When monoclinic In4SnO8 (space group C2/m, monoclinic) (-2.4% uniaxial strain along [001]) is calculated with DFT (PBEsol), the total energy per atom referenced to zero strain is 2.290 meV per atom and the uniaxial stress (tension positive) is -2.119 GPa.
We ran DFT (PBEsol) on tetragonal Sr2ScSbO6 (space group I4/m, tetragonal) (+1.6% biaxial strain in the (110) plane, other dimensions held) and found that its total energy per atom referenced to zero strain is 7.615 meV per atom and its average in-plane stress (tensile positive) is 5.663 GPa.
When Cu2CdSiS4 (space group Pmn21) (+1.5% uniaxial strain along [010], other dimensions held) is calculated with DFT (r2SCAN), the total energy per atom referenced to zero strain is 1.517 meV per atom and the uniaxial stress (tension positive) is 1.678 GPa.
When t-LaNbO4 (+1.6% biaxial strain in the (001) plane, other dimensions held) is calculated with r2SCAN+SOC, the total energy per atom referenced to zero strain is 6.789 meV per atom and the average in-plane stress (tensile positive) is 4.606 GPa.
We ran DFT (PBEsol) on tetragonal BaYSe2F (space group P4/mmm, tetragonal) (-1% biaxial strain in the (001) plane) and found that its total energy per atom referenced to zero strain is 2.611 meV per atom and its average in-plane stress (tensile positive) is -1.623 GPa.
When monoclinic SrCaBi4O8 (space group Cm, monoclinic) (+1.2% biaxial strain in the (100) plane) is calculated with PET-OMAD-S+D3(BJ) (machine-learned potential), the total energy per atom referenced to zero strain is 1.376 meV per atom and the average in-plane stress (tensile positive) is 1.151 GPa.
When hexagonal MgMoN2 (space group P6_3/mmc, hexagonal) (-1.5% biaxial strain in the (10-10) plane) is calculated with optB88-vdW, the total energy per atom referenced to zero strain is 8.382 meV per atom and the average in-plane stress (tensile positive) is -9.021 GPa.
When rock-salt CaO (+1.8% shear strain between [110] and [001]) is calculated with PET-OMat-S+D3(BJ) (machine-learned potential), the total energy per atom referenced to zero strain is 1.006 meV per atom and the shear stress τ is 1.282 GPa.
We ran r2SCAN+D4 on KCuCl2 (space group I-42d) (-1.5% biaxial strain in the (001) plane) and found that its total energy per atom referenced to zero strain is 2.053 meV per atom and its average in-plane stress (tensile positive) is -0.928 GPa.
When hexagonal Hf2GeN (space group P6_3/mmc, hexagonal) (-1.2% biaxial strain in the (0001) plane) is calculated with SevenNet-l3i5 (machine-learned potential), the total energy per atom referenced to zero strain is 3.098 meV per atom and the average in-plane stress (tensile positive) is -2.775 GPa.
When LiIO3 (space group P63) (+1.6% biaxial strain in the (0001) plane, other dimensions held) is calculated with PET-OMAD-S+D3(BJ) (machine-learned potential), the total energy per atom referenced to zero strain is 2.827 meV per atom and the average in-plane stress (tensile positive) is 2.230 GPa.
We ran PET-OMat-S (machine-learned potential) on Mg2SiO4 (space group P-3m1) (+1.2% uniaxial strain along [11-20]) and found that its total energy per atom referenced to zero strain is 0.541 meV per atom and its uniaxial stress (tension positive) is 1.307 GPa.
When tetragonal AgIn3Sb2Te2 (space group P-4m2, tetragonal) (+1% biaxial strain in the (001) plane) is calculated with optB88-vdW, the total energy per atom referenced to zero strain is 0.938 meV per atom and the average in-plane stress (tensile positive) is 0.402 GPa.
We ran r2SCAN+D3(BJ) on monoclinic SO3 (space group P2_1/c, monoclinic) (+1.5% shear strain between [001] and [010]) and found that its total energy per atom referenced to zero strain is 0.074 meV per atom and its shear stress τ is 0.125 GPa.
We ran DFT (PBEsol) on monoclinic ScAlN2 (space group C2/m, monoclinic) (-1% uniaxial strain along [100]) and found that its total energy per atom referenced to zero strain is 1.479 meV per atom and its uniaxial stress (tension positive) is -4.611 GPa.
We ran AM05 on tetragonal LiO (space group P4_2/mnm, tetragonal) (+1.6% uniaxial strain along [100], other dimensions held) and found that its total energy per atom referenced to zero strain is 0.314 meV per atom and its uniaxial stress (tension positive) is 0.633 GPa.
We ran optB88-vdW on monoclinic Y2H2SeS3 (space group Pm, monoclinic) (+1.5% uniaxial strain along [010]) and found that its total energy per atom referenced to zero strain is 1.087 meV per atom and its uniaxial stress (tension positive) is 1.061 GPa.
When Ag2SiS3 (space group Cc) (-3% uniaxial strain along [010]) is calculated with MS0, the total energy per atom referenced to zero strain is 3.650 meV per atom and the uniaxial stress (tension positive) is -1.840 GPa.
We ran DFT (PBEsol) on rhombohedral Hg4Se3Te (space group R3m, rhombohedral) (+1.2% biaxial strain in the (11-20) plane) and found that its total energy per atom referenced to zero strain is 1.826 meV per atom and its average in-plane stress (tensile positive) is 0.840 GPa.
When BaSrMgB2S6 (space group Cm) (-1% biaxial strain in the (100) plane) is calculated with PET-MAD-S 1.6 (machine-learned potential), the total energy per atom referenced to zero strain is 1.510 meV per atom and the average in-plane stress (tensile positive) is -1.138 GPa.
When monoclinic RbHS (space group P2_1/m, monoclinic) (+1.5% biaxial strain in the (010) plane, other dimensions held) is calculated with DFT (LDA), the total energy per atom referenced to zero strain is 1.238 meV per atom and the average in-plane stress (tensile positive) is 0.539 GPa.
We ran DFT (r2SCAN) on cuprite Cu2O (+2% biaxial strain in the (110) plane) and found that its total energy per atom referenced to zero strain is 1.358 meV per atom and its average in-plane stress (tensile positive) is 0.910 GPa.
We ran PET-OMat-S (machine-learned potential) on orthorhombic Ga2Al2PAs3 (space group Fmm2, orthorhombic) (+0.75% biaxial strain in the (001) plane) and found that its total energy per atom referenced to zero strain is 0.935 meV per atom and its average in-plane stress (tensile positive) is 0.835 GPa.
When In7As2Sb5 (space group R3m) (+1.5% uniaxial strain along [11-20]) is calculated with hybrid DFT (HSE06), the total energy per atom referenced to zero strain is 1.638 meV per atom and the uniaxial stress (tension positive) is 1.032 GPa.
We ran GFN1-xTB (tight binding) on cubic InN (-1.2% uniaxial strain along [111]) and found that its total energy per atom referenced to zero strain is 0.721 meV per atom and its uniaxial stress (tension positive) is -1.094 GPa.
When TiPdGe (space group F-43m) (+1.5% biaxial strain in the (110) plane) is calculated with PET-OMat-S (machine-learned potential), the total energy per atom referenced to zero strain is 5.425 meV per atom and the average in-plane stress (tensile positive) is 3.196 GPa.
We ran SevenNet-0 (machine-learned potential) on cubic Laves phase ZrCo2 (+0.8% uniaxial strain along [001]) and found that its total energy per atom referenced to zero strain is 0.313 meV per atom and its uniaxial stress (tension positive) is 0.903 GPa.
When stannite-type Cu2CdSnSe4 (-3.6% biaxial strain in the (100) plane, other dimensions held) is calculated with DFT (r2SCAN), the total energy per atom referenced to zero strain is 27.95 meV per atom and the average in-plane stress (tensile positive) is -5.498 GPa.
When monoclinic Pb6S3SeTe2 (space group C2/m, monoclinic) (+1.8% shear strain between [010] and [100]) is calculated with PET-OMat-S (machine-learned potential), the total energy per atom referenced to zero strain is 1.198 meV per atom and the shear stress τ is 0.717 GPa.
When YNiSb (space group F-43m) (-3.6% biaxial strain in the (001) plane, other dimensions held) is calculated with DFT (LDA), the total energy per atom referenced to zero strain is 49.78 meV per atom and the average in-plane stress (tensile positive) is -12.21 GPa.
We ran PET-MAD-S 1.6 (machine-learned potential) on chalcopyrite CuTlTe2 (-0.5% biaxial strain in the (001) plane) and found that its total energy per atom referenced to zero strain is 0.233 meV per atom and its average in-plane stress (tensile positive) is -0.238 GPa.
We ran r2SCAN+D3(BJ)-ATM on orthorhombic HfO2 (space group Pmn2_1, orthorhombic) (+3.38% shear strain between [100] and [010]) and found that its total energy per atom referenced to zero strain is 3.691 meV per atom and its shear stress τ is 3.131 GPa.